Simulation summary

crystal & space group & case & method & ⟨d$_{NN}$⟩ [Å] & separation of the film's two opposite outermost atomic planes [Å] & smallest interatomic separation [Å] \\
\hline
In$_{2}$ZnMg$_{3}$(1 1 0) slab & P4/mmm & 4.4 Å film & r2SCAN & 2.883 & 2.296 & 2.622 \\
NiZrHf$_{2}$(0 0 1) slab & Pnma & 8.6 Å film & r2SCAN & 2.521 & 6.926 & 2.458 \\